DFT results

crystal & space group & case & functional & result \\
\hline
trigonal PtCu2 & P-3m1 & +1% (0001) biaxial strain & PET-MAD-S 1.6 (machine-learned potential) & volume 13.2 A^3/atom \\
Fe8Zn5B4 & Cmmm & - & DFT-PBE & formation energy from the elements -0.06 eV atom⁻¹ \\